Simulation summary

Formula; Space group; Case; Functional; Remark; Result
low quartz (SiO2); -; oxygen vacancy paired with germanium incorporated on the silicon sublattice, charge +1, spin 1/2, about C1 symmetry, nucleus: Ge with 3 O at 1.75 Å, part of the defect and with the most spin; DD-PBE0 on HSE06 geometries; this charge is never the stable one; "quadrupole coupling eQVzz/h of ⁷³Ge 15.8 MHz; net spin on the atom (in its Voronoi cell) 0.667 electrons"
the gas-phase dissociative electron attachment e⁻ + YCl3(AsH3) → YCl3⁻ + AsH3; -; -; CCSD(T)//ωB97X-D3(BJ); not checked against measurements; thermochemical threshold energy at 0 K -0.82 eV
SiH4* → SiH3* + H* on Ru/Si-terminated RuSi(110) with the CsCl structure; -; -; harmonic transition-state theory on optB88-vdW//rev-vdW-DF2; "the same calculation in rev-vdW-DF2 missed its lab check on barriers; it probably has a faster way to split"; "log10 of the forward rate constant in s⁻¹ (200 °C) 10.1; log10 of the forward rate constant in s⁻¹ (300 °C) 10.7; log10 of the forward rate constant in s⁻¹ (400 °C) 11.2; log10 of the backward rate constant in s⁻¹ (300 °C, per site at unit coverages) 10.0; log10 of the reaction probability per collision from the gas (300 °C) 0.0"
gas-phase dissociative electron attachment e⁻ + MgCp(SMe) → Mg(SMe)⁻ + Cp; -; -; PBE0-D3(BJ)//ωB97X-D3(BJ); not checked against measurements; thermochemical threshold energy at 0 K 2.11 eV
BaSnO3 (perovskite); -; (111) layer, +2% equibiaxial strain, R-3c monodomain, pc axes a ≤ b ≤ c, constant-strain conditions at 0 K; DFT (PBEsol); "not checked against measurements; functionals give different space groups; the gap is narrow, which makes responses unsure"; "permittivity between fields of ±1 MV/cm (normal to the film) 22.0; polarization induced by 1 MV/cm (normal to the film) 1.86 μC/cm²; energy density stored at 1 MV/cm (normal to the film) 0.93 J/cm³"
CH3CCHCCH2 adsorbed on Al3Sc(111) exposing both Al and Sc atoms; -; -; rev-vdW-DF2; this method missed its lab check; formation energy (against CH4(g) and H2(g)) 4.77 eV
ZrN(100)-supported Pt_4 cluster (bare support); -; lowest in energy among the flat-lying isomers; r2SCAN+rVV10; -; "shortest Pt-Pt distance within the cluster 2.56 Å; shortest distance to a surface Zr atom 2.60 Å; net Bader charge on the cluster -2.98 e; net Hirshfeld spin moment on the cluster 0.0 μB; adhesion energy against the free cluster frozen in this shape (positive if bound) 14.83 eV"
CO2 adsorbate on the silicon-terminated (112) face of tetragonal-phase WSi2; -; -; rev-vdW-DF2; -; "shortest bond from adsorbate O to surface Si 1.80 Å; shortest bond from adsorbate C to surface W 2.14 Å; shortest bond from adsorbate C to surface Si 2.33 Å; longest O-C bond length within the adsorbate 1.34 Å"
SiH3 adsorbed on Si-precovered Ir(111) with 7.8 Si atoms per nm²; -; A = 1.03 nm²; optB88-vdW//rev-vdW-DF2; "the same calculation in rev-vdW-DF2 missed its lab check on clean surfaces; an adsorbed state may be short-lived"; change in adsorption energy from the clean surface (positive if weaker) 0.36 eV
amorphous In-Ga-Zn oxide (In:Ga:Zn = 3:1:1); -; O atom (bonded to 1 In, 1 Ga and 2 Zn at 1.90 to 2.16 Å), defect-free, quenched sample 1; r2SCAN with semicore states; "such values missed their lab check; a learned potential made the glass"; quadrupole coupling C_Q of ¹⁷O 1.49 MHz
β-Si3N4; No. 176; zinc incorporated on the silicon sublattice, charge 0, spin 1, about Cs symmetry, nucleus: Si with 4 N at 1.72 to 1.73 Å, 4.1 Å from the atom with the most spin, mean of 2 alike; PBEsol on HSE06 geometries; the isotropic part lacks core polarization; "isotropic ²⁹Si hyperfine coupling a 7.44 MHz; axial ²⁹Si hyperfine coupling b (A∥ = a + 2b) 0.11 MHz"
Ge (Fd-3m) with As on 1.56% of the Ge sites (6.8×10²⁰ cm⁻³); -; periodic array of neutral dopants, at the undoped r2SCAN lattice, no spin-orbit coupling, conduction band edge taken at L; TASK on r2SCAN geometries; not checked against measurements; "energy of the conduction valley at Γ relative to the band edge (undoped host) -0.077 eV; change on doping in the energy of the conduction valley at Γ relative to the band edge -0.022 eV; energy of the conduction valley at 0.81 of the way from Γ to X relative to the band edge (undoped host) 0.439 eV; change on doping in the energy of the conduction valley at 0.81 of the way from Γ to X relative to the band edge -0.014 eV"